Calculated properties

* (11-20)-oriented ordered Cd0.75Zn0.25S surface in R3m, #160, film 8.1 angstroms in thickness: HSE06 hybrid DFT ionization potential 6.64 eV